compound	system	method	remark	wave number (harmonic) [cm^-1]
(10$\bar{1}$0) surface of α-quartz SiO$_2$ bearing 7.6 vicinal silanols per nm²	band of the Si-O stretch of OH bonded to Si (mixed with the motion of the slab's own bonds; the 3rd highest in wavenumber of 3 such; one mode per cell) at the reacting site after the step O-H* + HfCl4 → O-HfCl3* + HCl, in-plane cell area of 1.3 nm²	DFT (PBEsol)	such values missed their lab check in r2SCAN+rVV10; the product may have lower forms	850